| Crystal | Space group | System | Theory | Remark | Result |
|---|---|---|---|---|---|
| AlAs (aluminum arsenide) | F$\bar{4}$3m | Al primary knock-on atom (PKA), 144-atom simulation box at 0 K, individual trajectory at recoil energy 17.2 eV, 4 bonded As neighbours, impulse along [1 1 0.17] at 28° to the direction towards one of them, Al atom 4.0 Å forward along the recoil axis and 0.5 Å off it | r²SCAN molecular dynamics | - | instantaneous KE of the primary recoil (t = 4.09 fs) 15.95 eV; instantaneous KE of the primary recoil (t = 5.14 fs) 15.14 eV; instantaneous KE of the primary recoil (t = 7.34 fs) 12.73 eV; instantaneous KE of the primary recoil (t = 11.14 fs) 8.23 eV; instantaneous KE of the primary recoil (t = 17.21 fs) 8.26 eV; instantaneous KE of the primary recoil (t = 24.36 fs) 8.58 eV |
| InGaZnO$_{4}$ (IGZO) | - | O primary knock-on atom (PKA), layered, ordered Ga/Zn sites, lattice constants b < a < c, 1 Ga + 3 In neighbours, 182 atoms, T = 0 K, PKA direction [-0.05 1 0.05], 39° from the nearest bond direction, impact parameter 0.5 Å on the O atom 3.3 Å along the path, single run with E$_{PKA}$ = 15.7 eV | r²SCAN molecular dynamics | may be off, as a trajectory didn't conserve energy well | instantaneous KE of the primary recoil (t = 27.9 fs) 4.07 eV; instantaneous KE of the primary recoil (t = 41.22 fs) 1.15 eV; instantaneous KE of the primary recoil (t = 64.1 fs) 1.01 eV; instantaneous KE of the primary recoil (t = 94.28 fs) 0.30 eV; instantaneous KE of the primary recoil (t = 139.28 fs) 0.50 eV; instantaneous KE of the primary recoil (t = 209.83 fs) 0.32 eV |
| GaInAs$_{2}$ | - | Ga primary knock-on atom (PKA), CuAu-ordered zinc blende, PKA bonded to 4 As, 144-atom supercell, 0 K, recoil ≈3° off [$\bar{1}$$\bar{1}$$\bar{1}$], 68° from the nearest bond direction, impact parameter 2.2 Å to the In atom 3.5 Å ahead, single trajectory at E$_{PKA}$ = 7.57 eV | r²SCAN molecular dynamics | - | instantaneous KE of the primary recoil (t = 5.19 fs) 7.39 eV; instantaneous KE of the primary recoil (t = 7.67 fs) 7.22 eV; instantaneous KE of the primary recoil (t = 12.74 fs) 6.81 eV; instantaneous KE of the primary recoil (t = 17.97 fs) 6.39 eV; instantaneous KE of the primary recoil (t = 26.13 fs) 5.75 eV; instantaneous KE of the primary recoil (t = 40.87 fs) 4.51 eV |
| Si$_{2}$N$_{2}$O (disilicon dinitride oxide) | - | O primary knock-on atom (PKA), sinoite lattice with c < b < a, 2-fold Si-coordinated site, cell size 200 atoms, temperature 0 K, [-0.18 0.26 1] knock-on, 61° off the vector to a bonded neighbour, N atom 2.5 Å ahead with a lateral offset of 1.3 Å, one simulation with 18.8 eV transferred to the struck atom | r²SCAN molecular dynamics | - | instantaneous KE of the primary recoil (t = 2.99 fs) 17.68 eV; instantaneous KE of the primary recoil (t = 3.74 fs) 17.16 eV; instantaneous KE of the primary recoil (t = 6.02 fs) 15.54 eV; instantaneous KE of the primary recoil (t = 8.4 fs) 13.40 eV; instantaneous KE of the primary recoil (t = 12.73 fs) 8.12 eV; instantaneous KE of the primary recoil (t = 19.43 fs) 3.60 eV |
| AlF$_{3}$ (aluminium fluoride) | - | F primary knock-on atom (PKA), α-AlF$_{3}$, 2-fold coordinated by Al, 176-atom supercell at 0 K, recoil along [-0.74 -0.26 1 0.58], 97° from the nearest bond direction, impact parameter 0.1 Å to the F atom 2.9 Å ahead, single trajectory at 24.8 eV recoil energy | r²SCAN molecular dynamics | - | instantaneous KE of the primary recoil (t = 30.03 fs) 0.08 eV; instantaneous KE of the primary recoil (t = 44.87 fs) 0.11 eV; instantaneous KE of the primary recoil (t = 68.73 fs) 1.07 eV; instantaneous KE of the primary recoil (t = 102.62 fs) 0.25 eV; instantaneous KE of the primary recoil (t = 152.5 fs) 0.12 eV; instantaneous KE of the primary recoil (t = 229.64 fs) 0.06 eV |
| InP (indium phosphide) | F$\bar{4}$3m | P primary knock-on atom (PKA), individual trajectory, 144-atom cell, T = 0 K, struck atom bound to 4 In atoms and given 9.09 eV of kinetic energy, directed about 3° from [111] and 68° from the direction of a bonding partner, In atom 4.4 Å forward along the recoil axis at a lateral offset of 2.2 Å | r²SCAN molecular dynamics | - | instantaneous KE of the primary recoil (t = 4.31 fs) 8.70 eV; instantaneous KE of the primary recoil (t = 5.84 fs) 8.45 eV; instantaneous KE of the primary recoil (t = 8.96 fs) 7.89 eV; instantaneous KE of the primary recoil (t = 12.2 fs) 7.37 eV; instantaneous KE of the primary recoil (t = 17.26 fs) 6.70 eV; instantaneous KE of the primary recoil (t = 26.29 fs) 5.45 eV |
| AlN | P63mc | recoiling Al atom, wurtzite structure, bonded to 4 N, 192-atom cell at 0 K, kicked along [-0.73 1 -0.27 -0.28], 43° from pointing at a bonded neighbour, on a line that passes 1.0 Å from the N atom 3.5 Å ahead, one trajectory after a recoil of 88.7 eV | r²SCAN molecular dynamics | - | instantaneous KE of the primary recoil (t = 36.65 fs) 1.53 eV; instantaneous KE of the primary recoil (t = 54.96 fs) 0.44 eV; instantaneous KE of the primary recoil (t = 80.21 fs) 0.18 eV; instantaneous KE of the primary recoil (t = 120.4 fs) 0.35 eV; instantaneous KE of the primary recoil (t = 181.3 fs) 0.47 eV; instantaneous KE of the primary recoil (t = 270.39 fs) 0.10 eV |
| BN | - | recoiling B atom, hexagonal BN structure, bonded to 3 N, 192-atom cell at 0 K, at r2SCAN+rVV10's lattice, kicked along [-1 0.31 0.69 0.57], 47° from pointing at a bonded neighbour, on a line that passes 0.8 Å from the N atom 4.0 Å ahead, one trajectory after a recoil of 42.8 eV | r²SCAN molecular dynamics | - | instantaneous KE of the primary recoil (t = 257.78 fs) 0.33 eV |